CaCoNiAs2 in I-4m2, tetragonal by DFT (PBEsol) => net spin moment 0.2 μB/atom